amorphous 1:1:4 indium-gallium-zinc oxide, Zn atom (bonded to 4 O; 3.05 Å from the defect) at an O vacancy holding two H (charge 0; as two H on metals; the missing O was bonded to 4 Zn; nearest metals Zn at 1.9 Å, Zn at 2.0 Å, Zn at 2.1 Å, Zn at 2.1 Å and Zn at 3.7 Å) | r²SCAN (remark: not checked against measurements; a learned potential made the glass; includes a lasting rearrangement of the glass; with the core hole its sign may differ) | ΔEB(Zn 1s, initial state) with respect to the pristine-film Zn average 0.11 eV | Zn 1s binding energy shift without final-state effects, relative to the same atom in the absence of the defect -0.07 eV
amorphous InGaZnO4 (cooled at 270 K/ps), Zn atom (bonded to 5 O; 3.60 Å from the defect) at interstitial H (charge +1; as a hydroxyl; nearest metals Ga at 2.4 Å, In at 2.6 Å, In at 2.8 Å, Zn at 2.9 Å and Ga at 3.1 Å) | r²SCAN (remark: not checked against measurements; a learned potential made the glass; without the cell's charged background, about 0.2 eV higher per unit of positive charge; with the core hole its sign may differ) | ΔEB(Zn 1s, initial state) with respect to the pristine-film Zn average 0.18 eV | Zn 1s binding energy shift without final-state effects, relative to the same atom in the absence of the defect 0.06 eV
gallium zinc oxide (amorphous, 1 Ga per 5 Zn), Zn atom (bonded to 4 O; 3.57 Å from the defect) at an O vacancy holding one H (charge -1; as H on metal; the missing O was bonded to 2 Ga and 1 Zn; nearest metals Ga at 1.7 Å, Zn at 1.8 Å, Ga at 2.5 Å, Zn at 3.1 Å and Zn at 3.3 Å) | r²SCAN (remark: not checked against measurements; a learned potential made the glass; metals trap two of the electrons, and in HSE06 such forms are almost never as stable as charge +1; without the cell's charged background, about 0.2 eV higher per unit of positive charge; with the core hole its sign may differ) | ΔEB(Zn 1s, initial state) with respect to the pristine-film Zn average 0.04 eV | Zn 1s binding energy shift without final-state effects, relative to the same atom in the absence of the defect -0.12 eV
amorphous 1:1:2 indium-gallium-zinc oxide, Zn atom (bonded to 4 O; 2.94 Å from the defect) at interstitial H (charge -1; as H on metal; nearest metals Zn at 1.7 Å, In at 1.9 Å, Zn at 2.3 Å, Zn at 2.9 Å and Ga at 3.1 Å) | r²SCAN (remark: not checked against measurements; a learned potential made the glass; usually not the lowest form at this charge; includes a lasting rearrangement of the glass; without the cell's charged background, about 0.2 eV higher per unit of positive charge; with the core hole its sign may differ) | ΔEB(Zn 1s, initial state) with respect to the pristine-film Zn average -0.01 eV | Zn 1s binding energy shift without final-state effects, relative to the same atom in the absence of the defect -0.10 eV
amorphous In-Zn oxide (In:Zn = 1:1), Zn atom (bonded to 4 O; 2.64 Å from the defect) at interstitial H (charge +1; as a hydroxyl; nearest metals Zn at 2.4 Å, In at 2.5 Å, Zn at 2.6 Å, In at 2.7 Å and Zn at 2.7 Å) | r²SCAN (remark: not checked against measurements; a learned potential made the glass; includes a lasting rearrangement of the glass; without the cell's charged background, about 0.2 eV higher per unit of positive charge; with the core hole its sign may differ) | ΔEB(Zn 1s, initial state) with respect to the pristine-film Zn average -0.20 eV | Zn 1s binding energy shift without final-state effects, relative to the same atom in the absence of the defect -0.14 eV
indium zinc oxide (amorphous, 1 In per 3 Zn), Zn atom (bonded to 4 O; 3.68 Å from the defect) at an O vacancy (charge +2; the missing O was bonded to 3 In and 1 Zn; nearest metals Zn at 1.7 Å, In at 2.6 Å, In at 2.7 Å, In at 2.8 Å and Zn at 3.2 Å) | r²SCAN (remark: not checked against measurements; a learned potential made the glass; includes a lasting rearrangement of the glass; without the cell's charged background, about 0.2 eV higher per unit of positive charge; with the core hole its sign may differ) | ΔEB(Zn 1s, initial state) with respect to the pristine-film Zn average 0.09 eV | Zn 1s binding energy shift without final-state effects, relative to the same atom in the absence of the defect 0.04 eV
amorphous 5:1:3 indium-gallium-zinc oxide, Zn atom (bonded to 5 O; 3.13 Å from the defect) at interstitial H (charge -1; as H on metal; nearest metals Zn at 1.7 Å, In at 1.9 Å, In at 2.9 Å, Zn at 3.1 Å and In at 3.5 Å) | r²SCAN (remark: not checked against measurements; a learned potential made the glass; usually not the lowest form at this charge; includes a lasting rearrangement of the glass; without the cell's charged background, about 0.2 eV higher per unit of positive charge; with the core hole its sign may differ) | ΔEB(Zn 1s, initial state) with respect to the pristine-film Zn average -0.22 eV | Zn 1s binding energy shift without final-state effects, relative to the same atom in the absence of the defect 0.34 eV
amorphous 2:1:2 indium-gallium-zinc oxide, Zn atom (neighbours O at 1.93, 1.98, 2.01 and 2.04 Å; nearest metal Zn at 3.02 Å; 3.02 Å from the defect) at interstitial H (charge +1; as a hydroxyl; nearest metals Ga at 2.4 Å, In at 2.4 Å, In at 2.7 Å, Zn at 2.8 Å and Zn at 3.0 Å) | r²SCAN (remark: not checked against measurements; a learned potential made the glass; without the cell's charged background, about 0.2 eV higher per unit of positive charge; with the core hole its sign may differ) | ΔEB(Zn 1s, initial state) with respect to the pristine-film Zn average -0.11 eV | Zn 1s binding energy shift without final-state effects, relative to the same atom in the absence of the defect 0.50 eV